{"formula": "scheelite CrHoO₄", "xc": "r2SCAN+U", "maximum sphere-projected spin moment ms without 4f moments [μ_B]": 0.80}
{"formula": "SrCuC₂O₆", "sg": "P1̄", "xc": "HSE06", "maximum magnitude of the atomic-sphere moment μ(Cu) [μ_B]": 0.77}
{"formula": "AuNi₈", "sg": "I4/mmm", "xc": "r2SCAN", "Drude plasma frequency [eV]": 6.29, "rms electron group velocity at EF [×10⁵ m/s]": 3.74, "resistivity–mean free path product (ρλ) [×10⁻¹⁶ Ω m²]": 6.82, "ωp,min [eV]": 5.99, "plasma frequency along the direction where it is highest [eV]": 6.43, "electrical resistivity times electron mean free path (ρ·λ) for transport along the best axis [×10⁻¹⁶ Ω m²]": 6.80}
{"formula": "Pd₄Ba₃P₄", "sg": "Pmmm", "xc": "r2SCAN", "mean Bader atomic volume of barium [Å³]": 24.3, "mean Bader atomic volume of palladium [Å³]": 20.7, "mean Bader atomic volume of phosphorus [Å³]": 20.7}